First-principles data

Crystal	Space group	Method	C44 [GPa]	ν (Hill average)	Polycrystalline longitudinal elastic wave velocity v_l [km/s]	Transverse sound velocity v_t of the polycrystalline aggregate [km/s]	Debye temperature from elastic constants [K]
barium hexafluorosilicate	R3̄	PET-MAD-S 1.6 (machine-learned potential)	16.15	0.248	3.414	1.977	274.1